Computed values

Mn diffusion in bulk hcp Ru by RPBE (remark: the same calculation in r2SCAN missed its lab check) -> Mn_Ru–V_Ru pair migration barrier 1.98 eV